Computed values

Crystal; Space group; Case; Functional; Result
Ca₄IrPt; No. 15; -; MS-PBEl; near-Fermi-level density of states (DOS, window half-width ≈ 0.4 eV) 0.432 states/eV per atom
Ge₅Si₂C; No. 6; Sb_{Ge} (site 3 of 5), 1 out of 20; GFN1-xTB (tight binding); near-Fermi-level density of states (DOS, window half-width ≈ 0.4 eV) 0.217 states/eV per atom
YCu₂Sb₂S₂O₄; No. 139; neutral V_{Cu}, supercell size: 44 atoms; r2SCAN+D3(BJ)-ATM+SOC; near-Fermi-level density of states (DOS, window half-width ≈ 0.4 eV) 0.323 states/eV per atom
Ag₂CuSn₂; No. 69; -; rVV10; near-Fermi-level density of states (DOS, window half-width ≈ 0.4 eV) 0.381 states/eV per atom
SrNi₂Zn₃; No. 191; Pd_{Ni}, 1 out of 12; PBEsol; near-Fermi-level density of states (DOS, window half-width ≈ 0.4 eV) 0.501 states/eV per atom
WIr₂Al; No. 123; -; MS-PBEl; near-Fermi-level density of states (DOS, window half-width ≈ 0.4 eV) 0.282 states/eV per atom
AgCu₈In₃; No. 156; neutral V_{Cu} (site 4 of 4), supercell size: 36 atoms; r2SCAN; near-Fermi-level density of states (DOS, window half-width ≈ 0.4 eV) 0.319 states/eV per atom
Ti₄GaC₂As; No. 187; Ta_{Ti} (site 2 of 2), 1 out of 16; r2SCAN; near-Fermi-level density of states (DOS, window half-width ≈ 0.4 eV) 0.453 states/eV per atom
Ca₃Au₈Sn₃; No. 2; neutral V_{Ca} (next to 11 Au and 5 Sn), supercell size: 28 atoms; optPBE-vdW; near-Fermi-level density of states (DOS, window half-width ≈ 0.4 eV) 0.394 states/eV per atom
Ta2NbMo9; Immm; -; PBEsol; "near-Fermi-level density of states (DOS, window half-width ≈ 0.4 eV) 0.509 states/eV per atom; Hill-averaged shear modulus GH 115.1 GPa; modulus of elasticity (Hill average) 301.2 GPa; highest zone-center phonon frequency of the computed cell 259.3 cm^-1; ΔH_mix relative to NbMo₃ (Fm-3m) and TaMo₃ (Fm-3m) -0.246 meV per atom; polycrystalline Poisson's ratio ν (Hill average) 0.308"
LaScTi₂O₆; No. 146; -; LDA; "near-Fermi-level density of states (DOS, window half-width ≈ 0.4 eV) 0.574 states/eV per atom; spin polarization ratio near the Fermi energy 51.66 %; largest on-site spin moment 0.908 μ_B"
Zr₂In₉; No. 164; -; r2SCAN-L; near-Fermi-level density of states (DOS, window half-width ≈ 0.4 eV) 0.443 states/eV per atom